rev-vdW-DF2 predicts that one Zn atom on free-standing monolayer 1H-TaS2 with O in place of one S of the upper face (where it lands from above, in a periodic sheet of 48 atoms) has an electron work function at the surface on the atom's side of 5.61 eV.
rev-vdW-DF2 predicts that an overlayer of NH2 on Al-terminated Al3Ta(110) (1.4 nm² cell) (remark: the surface itself rearranges; at best metastable in rev-vdW-DF2; may be far too high, as forms that rebuild the surface were set aside) has a Φ at 15.8 adsorbates per nm² of 2.31 eV and a layer-averaged Bader charge of the adsorbates at a surface density of 15.8 nm⁻² of -0.85 e.
r2SCAN+rVV10 gives H-adsorbed Ni(100) (θ = 16.7 H/nm², initially adsorbate-free surface) (0.96 nm² cell) (remark: this method missed its lab check on level shifts) a surface work function of 5.04 eV and a ΔWF vs. unmodified surface of -0.01 eV.
rev-vdW-DF2 predicts that an adlayer of atomic I on Si-terminated MnP-type RhSi(011) (axes b < a < c) (1.58 nm² cell) has a Φ at 0.6 adsorbates per nm² of 4.83 eV, a layer-averaged Bader charge of the adsorbates at a surface density of 0.6 nm⁻² of -0.20 e, a Φ at 2.5 adsorbates per nm² of 5.13 eV, a layer-averaged Bader charge of the adsorbates at a surface density of 2.5 nm⁻² of -0.34 e, a Φ at 3.8 adsorbates per nm² of 5.27 eV and a layer-averaged Bader charge of the adsorbates at a surface density of 3.8 nm⁻² of -0.34 e.
rev-vdW-DF2 gives an ε-TaN(10-11) slab with a layer of C adatoms on its N-terminated surface (1.12 nm² cell) a Φ at 0.9 adsorbates per nm² of 4.60 eV, a layer-averaged Bader charge of the adsorbates at a surface density of 0.9 nm⁻² of -1.37 e, a Φ at 3.6 adsorbates per nm² of 5.54 eV and a layer-averaged Bader charge of the adsorbates at a surface density of 3.6 nm⁻² of -1.33 e.
rev-vdW-DF2 gives I-adatom-covered HfSi(210) (Si-terminated, axes b < c < a) (1.07 nm² cell) (remark: at best metastable in rev-vdW-DF2) a Φ at 8.4 adsorbates per nm² of 4.96 eV and a layer-averaged Bader charge of the adsorbates at a surface density of 8.4 nm⁻² of -0.39 e.
r2SCAN+rVV10 gives pseudomorphic osmium on ruthenium (0001) (3 monolayers) a surface work function of 5.46 eV, a shortest distance between the first layer and substrate Ru atoms of 2.67 Å, a Bader charge per atom in the first layer of -0.04 e, a size of the outermost atomic layer's Hirshfeld spin moment, per atom of 0.00 μB and a d-band center (ε_d) of the topmost layer relative to E_F of -1.81 eV.
RPBE on rescaled r2SCAN geometries predicts that a freestanding 0.78-nm-thick (111)-oriented thin film of AlRu (Pm-3m, cubic) (9 atomic layers, both faces Al-terminated, with 6.5 Cl atoms/nm² adsorbed in an ordered layer on the top face) (remark: this method missed its lab check on elements' work functions) has an electron work function W, mean of the top and bottom sides of 4.73 eV.
rev-vdW-DF2 gives an adlayer of atomic Si on Si-terminated C49-TiSi2(021) (axes a < c < b) (1.36 nm² cell) a Φ at 15.5 adsorbates per nm² of 4.83 eV and a layer-averaged Bader charge of the adsorbates at a surface density of 15.5 nm⁻² of -0.06 e.
rev-vdW-DF2 predicts that an adlayer of Cp on Sc/Si-terminated ScSi(010) (axes c < a < b) (1.6 nm² cell) has a Φ at 0.6 adsorbates per nm² of 3.17 eV, a layer-averaged Bader charge of the adsorbates at a surface density of 0.6 nm⁻² of -0.72 e, a Φ at 1.9 adsorbates per nm² of 3.54 eV, a layer-averaged Bader charge of the adsorbates at a surface density of 1.9 nm⁻² of -0.70 e, a Φ at 2.5 adsorbates per nm² of 3.69 eV and a layer-averaged Bader charge of the adsorbates at a surface density of 2.5 nm⁻² of -0.69 e.
RPBE on rescaled r2SCAN geometries gives a freestanding 0.38-nm-thick (110)-oriented thin film of CoSi2 (Fm-3m, cubic) (2 atomic layers) (remark: this method missed its lab check on elements' work functions) a Φ of 4.67 eV.
rev-vdW-DF2 gives the CH* adlayer on β-Mo2N(001) (Mo/N termination) (1.08 nm² cell) a Φ at 0.9 adsorbates per nm² of 4.10 eV, a layer-averaged Bader charge of the adsorbates at a surface density of 0.9 nm⁻² of -1.00 e, a Φ at 3.7 adsorbates per nm² of 3.82 eV, a layer-averaged Bader charge of the adsorbates at a surface density of 3.7 nm⁻² of -1.05 e, a Φ at 5.6 adsorbates per nm² of 3.65 eV and a layer-averaged Bader charge of the adsorbates at a surface density of 5.6 nm⁻² of -1.08 e.
rev-vdW-DF2 gives AlCl overlayer on Mo(111) (1.2 nm² cell) a Φ at 2.5 adsorbates per nm² of 4.77 eV, a layer-averaged Bader charge of the adsorbates at a surface density of 2.5 nm⁻² of 0.08 e, a Φ at 3.3 adsorbates per nm² of 4.88 eV, a layer-averaged Bader charge of the adsorbates at a surface density of 3.3 nm⁻² of 0.12 e, a Φ at 4.2 adsorbates per nm² of 4.93 eV and a layer-averaged Bader charge of the adsorbates at a surface density of 4.2 nm⁻² of 0.18 e.
RPBE//r2SCAN+rVV10 predicts that I-adsorbed Pt(111) (θ = 7.5 I/nm², initially adsorbate-free surface) (0.80 nm² cell) (remark: a rebuilt layer, which a real surface needn't reach; r2SCAN+rVV10 missed its lab check on level shifts; r2SCAN+rVV10's magnetism here may be an artefact) has a surface work function of 4.83 eV and a ΔWF vs. unmodified surface of -0.67 eV.
rev-vdW-DF2 predicts that N(CH3)2 adsorbed on Ru/Si-terminated CsCl-type RuSi(110) (0.97 nm² cell) (remark: at best metastable in rev-vdW-DF2; a forced packing, past saturation) has a Φ at 8.2 adsorbates per nm² of 3.46 eV and a layer-averaged Bader charge of the adsorbates at a surface density of 8.2 nm⁻² of -0.31 e.
rev-vdW-DF2//r2SCAN+rVV10 gives F-adsorbed Al(110) (θ = 17.8 F/nm², initially adsorbate-free surface) (0.90 nm² cell) (remark: a rebuilt layer, which a real surface needn't reach; r2SCAN+rVV10 missed its lab check on level shifts) a surface work function of 4.05 eV and a ΔWF vs. unmodified surface of -0.21 eV.